Crystal, Space group, Case, Theory, Average DOS within approximately ±0.2 eV of the Fermi level [states/eV per atom], Strain-induced change in total energy [meV atom⁻¹], Average of the two in-plane principal stresses (tension taken as positive) [GPa]
TiCu2Al, P63/mmc, -1.5% biaxial strain in the (0001) plane, r2SCAN-L, 0.477, 6.297, -5.130